DFT results

CaB2C6 (space group Fmm2) / r2SCAN / calculated density 2.17 g/cm³ / formation energy ΔE<sub>cp</sub> relative to the most competing phases 42 meV atom⁻¹ / atomisation energy per atom 6.89 eV atom⁻¹
CoMn2O4 (space group Cm) / r2SCAN+U+rVV10 / average volume per atom 11 Å³ per atom
Ti<sub>2</sub>TaN<sub>3</sub> (space group Immm, orthorhombic) / PBE / calculated density 8.81 g/cm³ / formation energy ΔE<sub>cp</sub> relative to the most competing phases 60 meV atom⁻¹ / atomisation energy per atom 7.22 eV atom⁻¹ / density of states at the Fermi level 0.45 per eV per atom
high-temperature V<sub>3</sub>O<sub>5</sub> / r2SCAN+U / calculated density 4.83 g/cm³ [experiment: V3O5 (Magnéli phase, P2/c): density = 4.76 g/cm³]